When rhombohedral RuSiP3O11 (R-3c) is calculated with r²SCAN and HSE06, the highest polar longitudinal optical phonon frequency is 1328 cm⁻¹.